Calculations on Br<sub>6</sub>RbW (C2/c) with a test of r2SCAN+U+rVV10's magnetic order (no splitting calculated) yield a HSE06 mean altermagnetic band splitting of 0.000 eV.